Calculations on one NH3 molecule in threefold-coordinated (sp²) amorphous BN (at one cell's lowest site, centred 1.93 Å from the nearest atom of the undisturbed glass, closest contact N to B 1.58 Å, at rest) with r²SCAN+rVV10 (remark: the glass is a bond-switching model; bonds of the glass change; for the intact gas, which may also react with the glass) yield a highest harmonic vibrational wavenumber of the guest in the rigid glass of 3420 cm-1, a guest harm. vib. freq. (2nd highest, glass fixed) of 3110 cm-1, an ω_harm of the guest (3rd highest mode, fixed host) of 3090 cm-1, a 4th highest harmonic normal-mode frequency of the gas species with the glass network fixed of 1660 cm-1, a 5th highest harmonic normal-mode frequency of the gas species with the glass network fixed of 1590 cm-1 and a 6th highest harmonic normal-mode frequency of the gas species with the glass network fixed of 1410 cm-1.
With r²SCAN+rVV10, we obtain for one HF molecule in hydrogenated amorphous carbon (a-C:H) with 36% H (modelled as C96H54) (at one cell's bottleneck, in a ring of 17 C atoms, centred 1.6 Å from the nearest atom of the undisturbed glass, closest contact F to H 1.91 Å, at the transition state) (remark: the glass is a bond-switching model) a highest harmonic vibrational wavenumber of the guest in the rigid glass of 3490 cm-1, a guest harm. vib. freq. (2nd highest, glass fixed) of 580 cm-1, an ω_harm of the guest (3rd highest mode, fixed host) of 470 cm-1, a 4th highest harmonic normal-mode frequency of the gas species with the glass network fixed of 330 cm-1 and a 5th highest harmonic normal-mode frequency of the gas species with the glass network fixed of 230 cm-1.
Calculations on one CH4 molecule in hybrid organosilica glass (SiCOH) with CH₂ substituted for one in four bridging oxygens (simulation cell Si₃₂C₁₆O₄₈H₃₂) (at one cell's lowest site, centred 2.9 Å from the nearest atom of the undisturbed glass, closest contact H to H 2.57 Å, at rest) with r²SCAN+rVV10 (remark: the glass is a bond-switching model) yield a 7th highest harmonic normal-mode frequency of the gas species with the glass network fixed of 1320 cm-1, a 8th highest harmonic normal-mode frequency of the gas species with the glass network fixed of 1310 cm-1, a 9th highest harmonic normal-mode frequency of the gas species with the glass network fixed of 1310 cm-1 and a 10th highest harmonic normal-mode frequency of the gas species with the glass network fixed of 150 cm-1.
With r²SCAN+rVV10, we obtain for one H2O molecule in amorphous-phase SiO₂ (at one cell's bottleneck, centred 2.48 Å from the nearest atom of the undisturbed glass, closest contact H to O 1.86 Å, at the transition state) (remark: a learned potential made the glass; the gas only turns or shifts at the saddle; the barrier is only a lower bound for its path; one of the path's saddles is unconfirmed, so the barrier may be too low; the top is approximate, as no saddle converged) a 7th highest harmonic normal-mode frequency of the gas species with the glass network fixed of 220 cm-1 and a 8th highest harmonic normal-mode frequency of the gas species with the glass network fixed of 100 cm-1.
Calculations on one He atom in Si₄₀C₄₄H₆₀ model of a-SiC:H at 42 at% H (at one cell's bottleneck, in a ring of 12 Si and 12 C atoms, centred 1.6 Å from the nearest atom of the undisturbed glass, closest contact He to H 1.82 Å, at the transition state) with r²SCAN+rVV10 (remark: the glass is a bond-switching model) yield a highest harmonic vibrational wavenumber of the guest in the rigid glass of 580 cm-1 and a guest harm. vib. freq. (2nd highest, glass fixed) of 350 cm-1.
Calculations on one Ar atom in amorphous-phase ZrO₂ (at one cell's bottleneck, in a ring of 5 Zr and 5 O atoms, centred 0.95 Å from the nearest atom of the undisturbed glass, closest contact Ar to O 2.41 Å, at the transition state) with r²SCAN+rVV10 (remark: a learned potential made the glass; bonds of the glass change; a lower path may be missing) yield a highest harmonic vibrational wavenumber of the guest in the rigid glass of 330 cm-1 and a guest harm. vib. freq. (2nd highest, glass fixed) of 190 cm-1.
Calculations on one CO2 molecule in amorphous SiCN:H with a hydrogen content of 39 at.% (simulation cell Si₃₆N₂₂C₂₈H₅₄) (at one cell's bottleneck, centred 1.96 Å from the nearest atom of the undisturbed glass, closest contact C to H 2.12 Å, at the transition state) with r²SCAN+rVV10 (remark: the glass is a bond-switching model; for the intact gas, which may also react with the glass) yield a highest harmonic vibrational wavenumber of the guest in the rigid glass of 2410 cm-1, a guest harm. vib. freq. (2nd highest, glass fixed) of 1360 cm-1, an ω_harm of the guest (3rd highest mode, fixed host) of 620 cm-1, a 4th highest harmonic normal-mode frequency of the gas species with the glass network fixed of 600 cm-1, a 5th highest harmonic normal-mode frequency of the gas species with the glass network fixed of 200 cm-1 and a 6th highest harmonic normal-mode frequency of the gas species with the glass network fixed of 190 cm-1.
With r²SCAN+rVV10, we obtain for one triplet O2 molecule in amorphous SiN:H containing 20 at.% hydrogen (modeled as Si₄₄N₆₂H₂₆) (at one cell's lowest site, centred 2.2 Å from the nearest atom of the undisturbed glass, closest contact O to H 2.39 Å, at rest) (remark: the glass is a bond-switching model; the search can miss sites where the gas takes an electron or reacts) a highest harmonic vibrational wavenumber of the guest in the rigid glass of 1590 cm-1, a guest harm. vib. freq. (2nd highest, glass fixed) of 170 cm-1, an ω_harm of the guest (3rd highest mode, fixed host) of 150 cm-1, a 4th highest harmonic normal-mode frequency of the gas species with the glass network fixed of 130 cm-1, a 5th highest harmonic normal-mode frequency of the gas species with the glass network fixed of 100 cm-1 and a 6th highest harmonic normal-mode frequency of the gas species with the glass network fixed of 50 cm-1.
Calculations on one NO molecule in P-doped silica glass (PSG, atomic P/Si = 1/8, Si₃₂P₄O₇₄ supercell) (at one cell's bottleneck, in a ring of 7 Si, 2 P and 9 O atoms, centred 1.5 Å from the nearest atom of the undisturbed glass, closest contact N to O 2.16 Å, at the transition state) with r²SCAN+rVV10 (remark: the glass is a bond-switching model; the search can miss sites where the gas takes an electron or reacts) yield a highest harmonic vibrational wavenumber of the guest in the rigid glass of 1870 cm-1, a guest harm. vib. freq. (2nd highest, glass fixed) of 320 cm-1, an ω_harm of the guest (3rd highest mode, fixed host) of 270 cm-1, a 4th highest harmonic normal-mode frequency of the gas species with the glass network fixed of 200 cm-1 and a 5th highest harmonic normal-mode frequency of the gas species with the glass network fixed of 160 cm-1.
With r²SCAN+rVV10, we obtain for one Ne atom in amorphous Si3N4 (at one cell's lowest site, centred 2.59 Å from the nearest atom of the undisturbed glass, closest contact Ne to N 2.63 Å, at rest) (remark: a learned potential made the glass) a highest harmonic vibrational wavenumber of the guest in the rigid glass of 220 cm-1, a guest harm. vib. freq. (2nd highest, glass fixed) of 180 cm-1 and an ω_harm of the guest (3rd highest mode, fixed host) of 90 cm-1.
With r²SCAN+rVV10, we obtain for one H2 molecule in porous organosilicate glass (SiCOH) with a CH3:Si ratio of 2:3 (Si₂₇C₁₈O₄₅H₅₄ model) (at one cell's lowest site, centred 3.04 Å from the nearest atom of the undisturbed glass, closest contact H to O 2.78 Å, at rest) (remark: the glass is a bond-switching model) a highest harmonic vibrational wavenumber of the guest in the rigid glass of 4350 cm-1, a guest harm. vib. freq. (2nd highest, glass fixed) of 280 cm-1, an ω_harm of the guest (3rd highest mode, fixed host) of 180 cm-1 and a 4th highest harmonic normal-mode frequency of the gas species with the glass network fixed of 160 cm-1.
With r²SCAN+rVV10, we obtain for one NH3 molecule in amorphous SiBCN containing 8 atomic percent hydrogen (modeled as Si₂₈B₂₄N₅₄C₈H₁₀) (at one cell's lowest site, centred 1.88 Å from the nearest atom of the undisturbed glass, closest contact N to B 1.57 Å, at rest) (remark: the glass is a bond-switching model; for the intact gas, which may also react with the glass) a highest harmonic vibrational wavenumber of the guest in the rigid glass of 3510 cm-1, a guest harm. vib. freq. (2nd highest, glass fixed) of 3220 cm-1, an ω_harm of the guest (3rd highest mode, fixed host) of 3070 cm-1, a 4th highest harmonic normal-mode frequency of the gas species with the glass network fixed of 1630 cm-1, a 5th highest harmonic normal-mode frequency of the gas species with the glass network fixed of 1570 cm-1 and a 6th highest harmonic normal-mode frequency of the gas species with the glass network fixed of 1390 cm-1.
Calculations on one H2 molecule in amorphous-phase Al₃O₃N (at one cell's lowest site, centred 2.21 Å from the nearest atom of the undisturbed glass, closest contact H to Al 2.21 Å, at rest) with r²SCAN+rVV10 (remark: a learned potential made the glass; for the intact gas, which may also react with the glass) yield a highest harmonic vibrational wavenumber of the guest in the rigid glass of 4310 cm-1, a guest harm. vib. freq. (2nd highest, glass fixed) of 780 cm-1, an ω_harm of the guest (3rd highest mode, fixed host) of 730 cm-1, a 4th highest harmonic normal-mode frequency of the gas species with the glass network fixed of 490 cm-1, a 5th highest harmonic normal-mode frequency of the gas species with the glass network fixed of 400 cm-1 and a 6th highest harmonic normal-mode frequency of the gas species with the glass network fixed of 280 cm-1.
Calculations on one N2 molecule in organosilicate glass (SiCOH) with CH3/Si = 1/3 (Si₃₀C₁₀O₅₅H₃₀ model) (at one cell's lowest site, centred 3.42 Å from the nearest atom of the undisturbed glass, closest contact N to H 3.15 Å, at rest) with r²SCAN+rVV10 (remark: the glass is a bond-switching model) yield a highest harmonic vibrational wavenumber of the guest in the rigid glass of 2500 cm-1, a guest harm. vib. freq. (2nd highest, glass fixed) of 80 cm-1, an ω_harm of the guest (3rd highest mode, fixed host) of 60 cm-1, a 4th highest harmonic normal-mode frequency of the gas species with the glass network fixed of 40 cm-1 and a 5th highest harmonic normal-mode frequency of the gas species with the glass network fixed of 40 cm-1.
Calculations on one Ne atom in amorphous-phase Al₂O₃ (at one cell's lowest site, centred 2.58 Å from the nearest atom of the undisturbed glass, closest contact Ne to O 2.65 Å, at rest) with r²SCAN+rVV10 (remark: a learned potential made the glass) yield a highest harmonic vibrational wavenumber of the guest in the rigid glass of 170 cm-1, a guest harm. vib. freq. (2nd highest, glass fixed) of 140 cm-1 and an ω_harm of the guest (3rd highest mode, fixed host) of 120 cm-1.
With r²SCAN+rVV10, we obtain for one HF molecule in amorphous SiOCN with 11% H (modelled as Si40O40N18C10H14) (at one cell's bottleneck, centred 2.16 Å from the nearest atom of the undisturbed glass, closest contact H to N 2.16 Å, at the transition state) (remark: the glass is a bond-switching model; for the intact gas, which may also react with the glass; the gas only turns or shifts at the saddle) a highest harmonic vibrational wavenumber of the guest in the rigid glass of 3840 cm-1, a guest harm. vib. freq. (2nd highest, glass fixed) of 460 cm-1, an ω_harm of the guest (3rd highest mode, fixed host) of 230 cm-1, a 4th highest harmonic normal-mode frequency of the gas species with the glass network fixed of 120 cm-1 and a 5th highest harmonic normal-mode frequency of the gas species with the glass network fixed of 110 cm-1.
With r²SCAN+rVV10, we obtain for one N2 molecule in Si₃₆O₇₅H₆ model of amorphous SiO₂ with a 1:6 OH-to-Si ratio (at one cell's lowest site, centred 3.21 Å from the nearest atom of the undisturbed glass, closest contact N to O 3.01 Å, at rest) (remark: the glass is a bond-switching model) a highest harmonic vibrational wavenumber of the guest in the rigid glass of 2500 cm-1, a guest harm. vib. freq. (2nd highest, glass fixed) of 130 cm-1, an ω_harm of the guest (3rd highest mode, fixed host) of 100 cm-1, a 4th highest harmonic normal-mode frequency of the gas species with the glass network fixed of 70 cm-1, a 5th highest harmonic normal-mode frequency of the gas species with the glass network fixed of 60 cm-1 and a 6th highest harmonic normal-mode frequency of the gas species with the glass network fixed of 40 cm-1.
With r²SCAN+rVV10, we obtain for one CO2 molecule in borophosphosilicate glass with three B and two P to 14 Si (modelled as Si28B6P4O75) (at one cell's bottleneck, in a ring of 6 Si, 2 B and 8 O atoms, centred 2.46 Å from the nearest atom of the undisturbed glass, closest contact O to O 2.51 Å, at the transition state) (remark: the glass is a bond-switching model) a 7th highest harmonic normal-mode frequency of the gas species with the glass network fixed of 210 cm-1 and a 8th highest harmonic normal-mode frequency of the gas species with the glass network fixed of 150 cm-1.
Calculations on one H2 molecule in amorphous SiCN:H with a hydrogen content of 21 at.% (simulation cell Si₄₆N₃₂C₂₆H₂₈) (at one cell's bottleneck, in a ring of 8 Si, 4 C and 4 N atoms, centred 1.62 Å from the nearest atom of the undisturbed glass, closest contact H to H 1.57 Å, at the transition state) with r²SCAN+rVV10 (remark: the glass is a bond-switching model; for the intact gas, which may also react with the glass) yield a highest harmonic vibrational wavenumber of the guest in the rigid glass of 4200 cm-1, a guest harm. vib. freq. (2nd highest, glass fixed) of 780 cm-1, an ω_harm of the guest (3rd highest mode, fixed host) of 620 cm-1, a 4th highest harmonic normal-mode frequency of the gas species with the glass network fixed of 540 cm-1 and a 5th highest harmonic normal-mode frequency of the gas species with the glass network fixed of 270 cm-1.
Calculations on one Ne atom in low-k organosilicate glass (SiCOH) with a 1:1 CH3:Si ratio (Si₂₂C₂₂O₃₃H₆₆ supercell) (at one cell's bottleneck, centred 1.57 Å from the nearest atom of the undisturbed glass, closest contact Ne to H 2.44 Å, at the transition state) with r²SCAN+rVV10 (remark: the glass is a bond-switching model; what the saddle joins is unconfirmed; the barrier is only a lower bound for its path; one of the path's saddles is unconfirmed, so the barrier may be too low) yield a highest harmonic vibrational wavenumber of the guest in the rigid glass of 120 cm-1 and a guest harm. vib. freq. (2nd highest, glass fixed) of 90 cm-1.
With r²SCAN+rVV10, we obtain for one H2O molecule in Si₃₆F₈O₆₈ model of FSG (SiOF) containing 7 atom % F (at one cell's lowest site, centred 2.85 Å from the nearest atom of the undisturbed glass, closest contact H to F 1.93 Å, at rest) (remark: the glass is a bond-switching model) a highest harmonic vibrational wavenumber of the guest in the rigid glass of 3840 cm-1, a guest harm. vib. freq. (2nd highest, glass fixed) of 3740 cm-1, an ω_harm of the guest (3rd highest mode, fixed host) of 1620 cm-1, a 4th highest harmonic normal-mode frequency of the gas species with the glass network fixed of 380 cm-1, a 5th highest harmonic normal-mode frequency of the gas species with the glass network fixed of 350 cm-1 and a 6th highest harmonic normal-mode frequency of the gas species with the glass network fixed of 280 cm-1.
With r²SCAN+rVV10, we obtain for one H2 molecule in Si₄₀O₇₀ model of amorphous SiOₓ with x = 1.75 (at one cell's lowest site, centred 3.14 Å from the nearest atom of the undisturbed glass, closest contact H to O 2.94 Å, at rest) (remark: the glass is a bond-switching model) a highest harmonic vibrational wavenumber of the guest in the rigid glass of 4350 cm-1, a guest harm. vib. freq. (2nd highest, glass fixed) of 240 cm-1, an ω_harm of the guest (3rd highest mode, fixed host) of 180 cm-1 and a 4th highest harmonic normal-mode frequency of the gas species with the glass network fixed of 140 cm-1.
With r²SCAN+rVV10, we obtain for one He atom in amorphous-phase AlN (at one cell's bottleneck, in a ring of 4 Al and 4 N atoms, centred 1.69 Å from the nearest atom of the undisturbed glass, closest contact He to Al 1.80 Å, at the transition state) (remark: a learned potential made the glass; bonds of the glass change; counted from a lower form of the glass) a highest harmonic vibrational wavenumber of the guest in the rigid glass of 980 cm-1 and a guest harm. vib. freq. (2nd highest, glass fixed) of 620 cm-1.
Calculations on one NH3 molecule in Si₄₂C₁₀O₆₄ model of amorphous silicon oxycarbide containing 9 at.% carbon and no hydrogen (at one cell's bottleneck, in a ring of 14 Si, 2 C and 12 O atoms, centred 2.97 Å from the nearest atom of the undisturbed glass, closest contact H to O 2.45 Å, at the transition state) with r²SCAN+rVV10 (remark: the glass is a bond-switching model; for the intact gas, which may also react with the glass; a lower path may be missing) yield a highest harmonic vibrational wavenumber of the guest in the rigid glass of 3590 cm-1, a guest harm. vib. freq. (2nd highest, glass fixed) of 3570 cm-1, an ω_harm of the guest (3rd highest mode, fixed host) of 3450 cm-1, a 4th highest harmonic normal-mode frequency of the gas species with the glass network fixed of 1650 cm-1, a 5th highest harmonic normal-mode frequency of the gas species with the glass network fixed of 1630 cm-1 and a 6th highest harmonic normal-mode frequency of the gas species with the glass network fixed of 1000 cm-1.
Calculations on one H2O molecule in amorphous-phase Al₂SiO₅ (at one cell's lowest site, centred 2.09 Å from the nearest atom of the undisturbed glass, closest contact H to O 1.47 Å, at rest) with r²SCAN+rVV10 (remark: a learned potential made the glass; bonds of the glass change; for the intact gas, which may also react with the glass) yield a highest harmonic vibrational wavenumber of the guest in the rigid glass of 3180 cm-1, a guest harm. vib. freq. (2nd highest, glass fixed) of 2870 cm-1, an ω_harm of the guest (3rd highest mode, fixed host) of 1650 cm-1, a 4th highest harmonic normal-mode frequency of the gas species with the glass network fixed of 950 cm-1, a 5th highest harmonic normal-mode frequency of the gas species with the glass network fixed of 920 cm-1 and a 6th highest harmonic normal-mode frequency of the gas species with the glass network fixed of 740 cm-1.
Calculations on one N2 molecule in amorphous HfSiO4 (at one cell's lowest site, centred 3.1 Å from the nearest atom of the undisturbed glass, closest contact N to Hf 2.71 Å, at rest) with r²SCAN+rVV10 (remark: a learned potential made the glass; bonds of the glass change) yield a highest harmonic vibrational wavenumber of the guest in the rigid glass of 2500 cm-1, a guest harm. vib. freq. (2nd highest, glass fixed) of 210 cm-1, an ω_harm of the guest (3rd highest mode, fixed host) of 140 cm-1, a 4th highest harmonic normal-mode frequency of the gas species with the glass network fixed of 130 cm-1, a 5th highest harmonic normal-mode frequency of the gas species with the glass network fixed of 90 cm-1 and a 6th highest harmonic normal-mode frequency of the gas species with the glass network fixed of 50 cm-1.